First-principles data

We ran r2SCAN+rVV10 on clinopyroxene MgGeO$_{3}$ (C2/c) and found that its DOS effective mass of electrons m$_{de}$ is 0.38 m0, its density of states effective mass of holes m$_{dh}$ is 3.11 m0, its minimum energy separation to the next conduction band for states near the CBM is 2.10 eV, its m*$_{e}$ along the lightest axis is 0.37 m0, its maximum directional electron effective mass is 0.40 m0 and its magnitude of the exchange splitting of the conduction band edge is 0.00 eV. We ran r2SCAN+rVV10 on Sc$_{2}$AgNaO$_{4}$ (P6$_{3}$/mmc) and found that its DOS effective mass of electrons m$_{de}$ is 3.72 m0, its density of states effective mass of holes m$_{dh}$ is 15.95 m0, its minimum energy separation to the next conduction band for states near the CBM is 0.00 eV, its m*$_{e}$ along the lightest axis is 2.64 m0, its maximum directional electron effective mass is 5.49 m0 and its magnitude of the exchange splitting of the conduction band edge is 0.00 eV. When SiC (P63) is calculated with a calculation of effective masses (r2SCAN on HSE06's structure, without spin-orbit coupling), the DOS effective mass of electrons m$_{de}$ is 0.61 m0, the density of states effective mass of holes m$_{dh}$ is 1.46 m0, the average effective mass of holes is 1.10 m0, the minimum energy separation to the next conduction band for states near the CBM is 0.32 eV, the m*$_{e}$ along the lightest axis is 0.28 m0 and the maximum directional electron effective mass is 0.47 m0. In experiments on SiC (alpha, wurtzite, P63mc), the hole mass is 1 m_e (300 K) and the electron mass is 0.6 m_e (300 K). We ran r2SCAN meta-GGA on In$_{4}$Ba$_{3}$O$_{9}$ (R32) and found that its DOS effective mass of electrons m$_{de}$ is 0.28 m0, its density of states effective mass of holes m$_{dh}$ is 11.12 m0, its minimum energy separation to the next conduction band for states near the CBM is 2.56 eV, its m*$_{e}$ along the lightest axis is 0.26 m0, its maximum directional electron effective mass is 0.30 m0 and its magnitude of the exchange splitting of the conduction band edge is 0.00 eV. When Dy$_{3}$CdO$_{2}$B$_{2}$H$_{8}$Br$_{4}$F (Pm) is calculated with r2SCAN+rVV10, the DOS effective mass of electrons m$_{de}$ is 0.72 m0, the density of states effective mass of holes m$_{dh}$ is 4.31 m0, the minimum energy separation to the next conduction band for states near the CBM is 0.23 eV, the m*$_{e}$ along the lightest axis is 0.45 m0, the maximum directional electron effective mass is 8.74 m0 and the magnitude of the exchange splitting of the conduction band edge is 0.00 eV. When SnInAsO$_{6}$ (P$\bar{3}$1c) is calculated with r2SCAN+rVV10, the DOS effective mass of electrons m$_{de}$ is 0.23 m0, the density of states effective mass of holes m$_{dh}$ is 17.66 m0, the minimum energy separation to the next conduction band for states near the CBM is 2.59 eV, the m*$_{e}$ along the lightest axis is 0.23 m0, the maximum directional electron effective mass is 0.24 m0 and the magnitude of the exchange splitting of the conduction band edge is 0.00 eV. We ran r2SCAN, without spin-orbit coupling, at 300 K on WSn$_{4}$Ti$_{15}$O$_{40}$ (P1) and found that its DOS effective mass of electrons m$_{de}$ is 2.74 m0 and its density of states effective mass of holes m$_{dh}$ is 13.23 m0. When BaO (P63/mmc) is calculated with r2SCAN meta-GGA, the DOS effective mass of electrons m$_{de}$ is 0.43 m0, the density of states effective mass of holes m$_{dh}$ is 3.81 m0, the minimum energy separation to the next conduction band for states near the CBM is 2.47 eV, the m*$_{e}$ along the lightest axis is 0.38 m0, the maximum directional electron effective mass is 0.58 m0 and the magnitude of the exchange splitting of the conduction band edge is 0.00 eV. In experiments on BaO (phase not stated), the electron mass is 0.59 m_e (600 K, Hall mobility). When NaBaBiB$_{2}$O$_{6}$ (P$\bar{1}$) is calculated with r2SCAN+rVV10, the DOS effective mass of electrons m$_{de}$ is 1.34 m0, the density of states effective mass of holes m$_{dh}$ is 11.65 m0, the minimum energy separation to the next conduction band for states near the CBM is 0.40 eV, the m*$_{e}$ along the lightest axis is 0.74 m0, the maximum directional electron effective mass is 2.03 m0 and the magnitude of the exchange splitting of the conduction band edge is 0.00 eV. When Al$_{4}$Ca$_{3}$O$_{9}$ (Cmm2) is calculated with a calculation of effective masses (r2SCAN on HSE06's structure, without spin-orbit coupling), the DOS effective mass of electrons m$_{de}$ is 0.44 m0, the density of states effective mass of holes m$_{dh}$ is 14.55 m0, the average effective mass of holes is 13.51 m0, the minimum energy separation to the next conduction band for states near the CBM is 1.30 eV, the m*$_{e}$ along the lightest axis is 0.43 m0 and the maximum directional electron effective mass is 0.48 m0. When GaNaSe$_{2}$ (Pna2$_{1}$) is calculated with r2SCAN+rVV10, without spin-orbit coupling, at 300 K, the DOS effective mass of electrons m$_{de}$ is 0.24 m0 and the density of states effective mass of holes m$_{dh}$ is 1.42 m0. When Zn8Ge6IrNbO24 (P-1) is calculated with r2SCAN, without spin-orbit coupling, at 300 K, the DOS effective mass of electrons m$_{de}$ is 0.38 m0 and the density of states effective mass of holes m$_{dh}$ is 7.19 m0. We ran r2SCAN meta-GGA on MgLi$_{5}$NaTe$_{4}$ (P2$_{1}$/m) and found that its DOS effective mass of electrons m$_{de}$ is 1.07 m0, its density of states effective mass of holes m$_{dh}$ is 1.60 m0, its ⟨m$_{h}$*⟩ (r²SCAN) is 1.25 m0, its minimum energy separation to the next conduction band for states near the CBM is 0.00 eV, its m*$_{e}$ along the lightest axis is 0.38 m0 and its maximum directional electron effective mass is 0.89 m0. We ran r2SCAN+rVV10 on CaMg$_{2}$Mn$_{2}$C$_{5}$N$_{10}$ (P$\bar{1}$) and found that its DOS effective mass of electrons m$_{de}$ is 2.24 m0, its density of states effective mass of holes m$_{dh}$ is 7.40 m0, its minimum energy separation to the next conduction band for states near the CBM is 0.00 eV, its m*$_{e}$ along the lightest axis is 1.10 m0, its maximum directional electron effective mass is 8.35 m0 and its magnitude of the exchange splitting of the conduction band edge is 0.00 eV. We ran r2SCAN meta-GGA on Ga$_{2}$Nd$_{2}$CaSrO$_{8}$ (P2$_{1}$) and found that its DOS effective mass of electrons m$_{de}$ is 0.72 m0, its density of states effective mass of holes m$_{dh}$ is 9.52 m0, its ⟨m$_{h}$*⟩ (r²SCAN) is 3.58 m0, its minimum energy separation to the next conduction band for states near the CBM is 0.12 eV, its m*$_{e}$ along the lightest axis is 0.59 m0 and its maximum directional electron effective mass is 1.01 m0. We ran r2SCAN, at 300 K on PbGd15O24 (R-3) and found that its DOS effective mass of electrons m$_{de}$ is 2.55 m0 and its density of states effective mass of holes m$_{dh}$ is 4.69 m0.